Calculated properties

- SrTiO3 (perovskite, 8 f.u. cell, 3 La in place of Sr, 3 Al in place of Ti), single SQS, zero stress, space group P1: LDA (remark: not checked against measurements) theoretical band gap 1.97 eV
- CHCHCHCHC* → CCHCHCHC* + H* on Co(0001): harmonic transition-state theory on r2SCAN+rVV10//rev-vdW-DF2 (remark: the same calculation in rev-vdW-DF2 missed its lab check on barriers) log10 of the forward rate constant in s⁻¹ (200 °C) 9.8, log10 of the forward rate constant in s⁻¹ (300 °C) 10.4, log10 of the forward rate constant in s⁻¹ (400 °C) 10.9, log10 of the backward rate constant in s⁻¹ (300 °C, per site at unit coverages) 6.8
- amorphous indium gallium zinc oxide with an atomic ratio of In:Ga:Zn = 3:2:1, O atom (bonded to 2 Ga and 2 Zn; 3.89 Å from the defect) at an O vacancy holding two H (charge 0; as two H on metals; the missing O was bonded to 2 In, 1 Ga and 1 Zn; nearest metals Zn at 1.9 Å, Ga at 2.1 Å, In at 2.5 Å, In at 3.1 Å and In at 3.6 Å): r²SCAN (remark: such values missed their lab check; a learned potential made the glass) quadrupole coupling C_Q of ¹⁷O -3.61 MHz, field-gradient asymmetry η 0.10
- diamond cubic Si, complex of a hydrogen interstitial and a substitutional carbon dopant (H_i–C_Si), ground-state configuration in each charge state: HSE06 relaxation volume (charge +1, Fermi level at the valence band top) -10.0 Å³, relaxation volume (charge +1, Fermi level at the conduction band bottom) -12.8 Å³, slope of the formation energy with tensile biaxial strain in the (001) plane (charge +1, Fermi level at the valence band top) 77 meV/%, slope of the formation energy with tensile strain under uniaxial stress along [110] (charge +1, Fermi level at the valence band top, minimum over orientations) -7 meV/%, slope of the formation energy with tensile strain under uniaxial stress along [110] (charge +1, Fermi level at the valence band top, maximum over orientations) 78 meV/%
- HfO2 layer on the (001) surface of silicon, O atom (bonded to 1 H at 0.96 Å and 3 Hf at 2.13 to 2.64 Å; bonded to the added H; 2.9 Å into the amorphous HfO2 from the interface) at interstitial H (charge +1; 2.2 Å into the amorphous HfO2 from the interface) in a stack: r2SCAN ΔSCF on HSE06 geometries (remark: atoms' shifts narrowly missed their lab check; one small model of the interface) core-level O 1s binding-energy shift (relative to the mean line inside the amorphous HfO2 without the defect) 1.78 eV
- non-crystalline HfO2, reaction Hf-O + H2O → Hf-OH + H-O of one molecule with one Hf-O bond, at one representative 2.21 Å Hf–O bond, attacked Hf coordinated by 6 O, leaving O by 4 Hf at 92°, 97° and 121° to that bond: rev-vdW-DF2 on r2SCAN+rVV10 geometries (remark: barely checked against measurements; a learned potential made the glass; other bonds change too; probably about 0.2 eV too low, to judge by coupled cluster on molecules; the search is unsure in glasses with a metal) transition-state energy (relative to the free gas and the empty glass) 1.47 eV, activation barrier (from the molecule's lowest state beside the bond) 0.49 eV
- pristine α-Al2O3(0001), C atom (bonded to 3 H and N; one of 4 alike) of intact adsorbed SiMe2(NMe2)2, adsorption density 0.73 nm⁻²: r2SCAN ΔSCF on r2SCAN+rVV10 geometries (remark: its lab check passed, but had no case like this; at best metastable, as a reacted form is lower) core-level C 1s binding energy (from the vacuum level of the adsorbate-free surface, calibrated to one measured line) 291.40 eV
- dissociative electron ionisation of an isolated OF molecule (products: O, F⁺, 2 e⁻): CCSD(T)//ωB97X-D3(BJ) (remark: not checked against measurements) thermochemical threshold energy at 0 K 19.45 eV